Simulation summary

compound; symmetry; system; method; median photon energy of the optical transitions [eV]; E(ε) − E(0) [meV atom⁻¹]; mean in-plane normal stress in the tension-positive convention [GPa]
LaLu₂TaO₇; No. 63; +1.5% (001) biaxial strain, out-of-plane dimension fixed; r2SCAN; 8.968; 6.331; 5.619